DFT results

rev-vdW-DF2 predicts that a two-dimensional (2D) nanosheet of Br2CoO3Sb2 (remark: not the ground state) has an electron affinity χ of 4.8 eV.
GGA-PBEsol gives a (11-20)-oriented surface of F6HgNaRb [P312] (8.8 Å thick film) an electron affinity χ of 7.6 eV.